| Formula | Symmetry | Theory | ion-clamped dielectric constant (r²SCAN) |
|---|---|---|---|
| BiCuS2 | Pnma | r²SCAN | 13.23 |
| B14As3P11 | P3m1 | r²SCAN | 8.76 |
| Rb3BiO3 | P213 | r²SCAN | 3.00 |
| IrPS | P213 | r²SCAN | 12.96 |